- LaPd4Sn2 (space group P42/mnm), (100) surface, 12.0 Å film: MS0 density of states within about 0.2 eV of the Fermi level 0.500 states/eV per atom
- rock-salt SnSe, Cr atom occupying a Sn lattice site, substituted fraction x = 1/16: PBEsol substitution energy 1.23 eV
- HfCu2S3 (space group P21/m, no. 11), (0 1 0)-oriented surface, film 7.3 angstroms in thickness: optB88-vdW electron affinity 4.05 eV
- Ni2U (space group P63/mmc, no. 194): PBEsol lattice constant a 4.841 Å, lattice constant c 8.126 Å; vs measured: a = 4.963, c = 8.249 Å (MgZn2 type)
- CoNaF3 (space group Pnma, no. 62), (0 0 1)-oriented surface, film 10.7 angstroms in thickness: PBEsol (remark: not the ground state) electron affinity 4.39 eV
- In2Au (space group Fm-3m, no. 225), Ti atom occupying an In lattice site, Ti doping level: 12.5%: HISS density of states within about 0.4 eV of the Fermi level 0.373 states/eV per atom, spin polarisation near the Fermi level 16.40 %, net spin moment of the cell 1.806 μB, largest spin moment on one atom 1.487 μB
- Al5PdRh4 (space group P4/mmm, no. 123), (1 1 0)-oriented surface, film 6.3 angstroms in thickness: r2SCAN mean distance to the nearest neighbour 2.548 Å, distance between the film's outermost nuclei 4.365 Å, shortest distance between two atoms 2.490 Å
- VAuAg2Se4 (space group P-42m, no. 111): TPSSh calculated band gap 1.17 eV
- C49 ZrSi2, (1 0 0)-oriented surface, film 7.3 angstroms in thickness: PBEsol density of states within about 0.2 eV of the Fermi level 0.723 states/eV per atom
- PtCaH4 (space group Immm, no. 71): GLLB-SC electron effective mass 0.30 electron masses
- ZnCaGe (space group P-6m2, no. 187), (11-20)-oriented surface, film 8.4 angstroms in thickness: LDA density of states within about 0.2 eV of the Fermi level 0.187 states/eV per atom
- Ga4InAs2Sb3 (space group I-4m2, no. 119): PBEsol bulk modulus 54 GPa
- Rb2CsI3Br6 (space group C2/m, no. 12): PBEsol (remark: doubtful) hole mass (harmonic mean over directions) 1.233 m_e
- ZrSc2Mg2 (space group I4/mmm, no. 139), (0 0 1)-oriented surface, film 11.0 angstroms in thickness: PBEsol work function 3.12 eV
- MoWS2Te2 (space group R3m, no. 160), N atom occupying a S lattice site (next to 3 Mo), substituted fraction x = 1/8: HSE06 (remark: doubtful: it includes the strain energy of another functional's geometry) substitution energy 1.90 eV
- Pt6AgIn (space group P4/mmm), Li substituting for Ag, 1 in 4: PBEsol substitution energy -1.48 eV